formula, symmetry, case, functional, remark, E_vac − EF [eV]
MgTiO3, -, "neutral Ti-on-Mg antisite in a sheet, 30-atom cell", r²SCAN+D3(BJ)-ATM, doubtful, 2.3
PdNi, C2/m, "(001) surface, 4.3 Å film", DFT (PBEsol), -, 5.2
Co3Al8, C2/m, "(100) surface, 12.1 Å film", DFT (LDA), -, 4.2
(11-20)-oriented TiTaSi2 surface, No. 166, 7.2 Å thick layer, optB86b-vdW, -, 4.7
(10-10)-oriented ZrTi2N3 surface, No. 164, 8.0 Å thick layer, DFT (PBEsol), -, 4.1
(010)-oriented PdNiGe2 surface, No. 26, 17.8 Å thick layer, DFT (LDA), -, 4.6
(010)-oriented CoPtSi2 surface, No. 26, 17.7 Å thick layer, DFT (PBEsol), -, 4.8
NbMo5, Cmmm, "(010) surface, 4.5 Å film", DFT (PBE), -, 4.5
(001)-oriented AgCuSn surface, No. 139, 19.2 Å thick layer, DFT (PBE), -, 4.3
MnFeNi2, I-4m2, "(100) surface, 3.6 Å film", DFT (r2SCAN), -, 4.0
(100)-oriented TiW2 surface, No. 69, 7.8 Å thick layer, DFT (r2SCAN), -, 4.0
BaSi2, P6/mmm, "(11-20) surface, 8.1 Å film", DFT (LDA), -, 3.4
HfZrC2, R-3m, "(10-10) surface, 4.8 Å film", DFT (PBE), -, 3.9
(010)-oriented Ba3Cd2Sb4 surface, No. 12, 7.4 Å thick layer, DFT (PBE), doubtful, 3.3
Ni3Ga, Pm-3m, "(111) surface, 8.1 Å film", DFT (PBEsol), -, 4.9
WSe2 (tungsten diselenide), -, "Se-site Br in a sheet, 1 of 24 replaced", DFT (PBE), "doubtful: the k-mesh, or the interpolation on it, may be too coarse", 3.6